First-principles data

| compound | case | theory | remark | infrared intensity (per cell, field normal to the surface) [km/mol] |
|---|---|---|---|---|
| hydroxylated α-cristobalite SiO2(101) (single silanols, 4.9 OH/nm²) | band of the symmetric C-H stretch of CH3 bonded to Si (3 modes per cell) at the reacting site before the step O-SiMe3* + BCl3 → O-BCl2* + SiMe3Cl (earlier: SiMe3(NMe2) binds at O-H and loses NMe2 as HNMe2), 1.6 nm² cell | PBEsol | not checked against measurements | 1.6 |